First-principles data

We ran PBEsol on neutral V_Mg (site 1 of 3) in trigonal ordered Mg0.5Zn0.5O (#156) (36-atom simulation cell) (remark: doubtful: the moment doesn't fit the electron count, so bands are partly filled on this k-mesh) and found that its total spin magnetic moment of the cell is 1.837 μ_B and its maximum local spin moment is 0.328 μ_B.

When the (101) surface of tetragonal TlSe (I4/mcm) (10.8 Å film) is calculated with PBE0@PBE, the electron affinity (EA) is 3.68 eV.

When zinc-blende tin carbide(110) surface (#216) (d_slab = 9.0 Å, hydrogen termination) is calculated with optB88-vdW, the calculated direct band gap is 1.665 eV.

We ran r2SCAN on HfTiTa2O8 (I4/mmm) and found that its net magnetization is 0.10 μ_B/atom.

We ran PBEsol on monoclinic GaB5Sb5As (#8) (remark: doubtful: it includes the strain energy of another functional's geometry) and found that its mixing energy relative to GaB5As6 and GaB5Sb6 in the Cm structure is 17.09 meV atom⁻¹.

We ran PBEsol on Tl3Ag (Fm-3m) (remark: doubtful) and found that its electronic density of states near the Fermi level (within about 0.4 eV) is 0.426 states/eV per atom.

We ran PBE on the (11-20) surface of CaMg (R-3m) (11.1 Å film) and found that its work function is 2.75 eV.

We ran r2SCAN on orthorhombic ordered Hf0.5Ti1.5N(010) surface (#38) (film 10.4 angstroms in thickness) and found that its E_surf is 2.36 J m⁻².

When tetragonal NaLaHfZrO6 (#82) is calculated with mBJ (remark: doubtful), the effective mass of electrons is 7.49 m_e.

We ran PET-OMAD-S+D3(BJ) (machine-learned potential) on monoclinic InGaAl4N6 (indium gallium aluminum nitride) (#8) and found that its enthalpy of formation is -1.12 eV atom⁻¹.

We ran PBE on trigonal NbSiC2 (#156) and found that its electronic density of states near the Fermi level (within about 0.4 eV) is 0.270 states/eV per atom.

When a two-dimensional (2D) nanosheet of α-arsenic tritelluride (1 monolayer) is calculated with PBE+D3(BJ), the effective mass of electrons is 0.11 m_e.

We ran vdW-DF2 on trigonal Ni-Cd-Sn compound NiCdSn2(10-10) surface (#164) (film 3.7 angstroms in thickness) and found that its E_surf is 0.53 J m⁻².

We ran PBE on orthorhombic V-W compound VW(100) surface (#65) (film 6.2 angstroms in thickness) and found that its E_surf is 3.56 J m⁻².

We ran r2SCAN on neutral V_Al in D0c Pt3Al (32-atom simulation cell) and found that its electronic density of states near the Fermi level (within about 0.4 eV) is 0.585 states/eV per atom.

When neutral Sb_Bi in a sheet of BiSbTe3 (35-atom simulation cell) is calculated with PBE, the electron affinity (EA) is 4.48 eV.